We ran DFT-HSE06 on Ba3AlO3NHF (space group Pnma, no. 62) and found that its calculated least direct gap is 4.73 eV. When orthorhombic Hf$_{2}$ZrO$_{6}$(010) (space group Pbcn, no. 60) (against: GaN) is calculated with band alignment (HSE06, as a correction to r²SCAN) (remark: about 0.9 eV more on a face of like energy), the barrier for electrons from GaN by HSE06 is 1.08 eV. We ran HSE06+D3 on GeAsS3Cl (space group C2/m) and found that its net magnetic moment is 0.00 μB per atom. We ran r²SCAN+rVV10 on tetragonal BeAl$_{2}$SnP$_{4}$ (space group I$\bar{4}$, no. 82) and found that its shear modulus is 53 GPa and its Young's modulus is 131 GPa. When trigonal RbLiAl$_{8}$V$_{2}$O$_{18}$ (space group P$\bar{3}$m1, no. 164) is calculated with DFT-HSE06, the calculated band gap is 4.66 eV. We ran r²SCAN+rVV10 on monoclinic Cd$_{3}$Al$_{2}$Si$_{3}$P$_{8}$(130) (space group Pc, no. 7) (remark: may be polar) and found that its surface energy is 0.91 J/m². We ran r²SCAN+D4 on trigonal Al$_{2}$TaS$_{6}$ (space group P$\bar{3}$1m, no. 162) and found that its shear modulus is 15 GPa and its Young's modulus is 40 GPa. When trigonal Na$_{2}$SrBi$_{3}$ReO$_{13}$ (space group P$\bar{3}$, no. 147) is calculated with vdW-DF-cx, the net magnetic moment is 0.00 μB per atom. When the (0001) surface of LiNdS2 (space group R-3m) is calculated with r²SCAN+rVV10, the surface energy is 0.44 J/m². When tetragonal Ba$_{4}$Cu$_{3}$O$_{7}$ (space group P4$_{2}$/mmc, no. 131) (ion: O, by: vacancy, directions: 3) is calculated with r²SCAN+U (on a learned potential's structures, which DFT didn't relax again where its forces were small, with any size correction from that potential's own relaxations) (remark: here with no correction for the supercell's size), the migration barrier for O by vacancies in all three directions is 1.00 eV. We ran DFT-r2SCAN on monoclinic Mg$_{4}$CdO$_{5}$ (space group C2/m, no. 12) and found that its formation energy is -2.59 eV per atom. We ran r²SCAN+rVV10 on triclinic GdIn$_{7}$Se$_{20}$ (space group P1, no. 1) and found that its calculated band gap is 1.52 eV. We ran DFT-r2SCAN on orthorhombic YTcSi$_{2}$ (space group Cmcm, no. 63) and found that its formation energy is -0.67 eV per atom. We ran DFT-r2SCAN on tetragonal Ag$_{2}$CuSbS$_{4}$(101) (space group I$\bar{4}$2m, no. 121) and found that its surface energy is 0.32 J/m². We ran DFT-HSE06 on orthorhombic BaTbCuSeS$_{2}$ (space group Pnma, no. 62) (remark: 4f moments left out) and found that its net magnetic moment is 0.00 μB per atom. When triclinic LiMoO$_{3}$ (space group P$\bar{1}$, no. 2) is calculated with r²SCAN+rVV10, the formation energy is -2.23 eV per atom.